Task: estimate the DFT (r2SCAN) result for MnPd8Bi2 (Immm).
Answer: mean Bader charge (Mn) 0.96 e, mean Bader charge (Pd) -0.27 e and mean Bader charge (Bi) 0.61 e

Q: What does DFT (r2SCAN) give for Na2MgIrO4 (P2/m)?
A: The mean Bader charge (Na) is 0.87 e, the mean Bader charge (Mg) is 1.75 e, the mean Bader charge (Ir) is 1.63 e and the mean Bader charge (O) is -1.28 e.

Q: What does DFT (r2SCAN) give for CeNiGe (P6_3/mmc)?
A: The mean Bader charge (Ce) is 1.50 e, the mean Bader charge (Ni) is -0.56 e and the mean Bader charge (Ge) is -0.94 e.

Q: What does r2SCAN+rVV10 give for Ba4BiAsO (I4mm)?
A: The mean Bader charge (Ba) is 1.31 e, the mean Bader charge (Bi) is -1.88 e, the mean Bader charge (As) is -1.91 e and the mean Bader charge (O) is -1.47 e.

Q: What does DFT (r2SCAN) give for Sr2IrN2 (I4/mmm)?
A: The mean Bader charge (Sr) is 1.47 e, the mean Bader charge (Ir) is 0.01 e and the mean Bader charge (N) is -1.47 e.

Task: estimate the DFT (r2SCAN) result for RbBiIF3 (C2/m).
Answer: mean Bader charge (Rb) 0.91 e, mean Bader charge (Bi) 2.03 e, mean Bader charge (I) -0.65 e and mean Bader charge (F) -0.76 e

Task: estimate the r2SCAN+rVV10 result for Rb6I2BrCl3 (C2/m).
Answer: mean Bader charge (Rb) 0.84 e, mean Bader charge (I) -0.81 e, mean Bader charge (Br) -0.84 e and mean Bader charge (Cl) -0.86 e

Task: estimate the r2SCAN+rVV10 result for Ba2CuZn (P6_3/mmc).
Answer: mean Bader charge (Ba) 0.74 e, mean Bader charge (Cu) -0.82 e and mean Bader charge (Zn) -0.66 e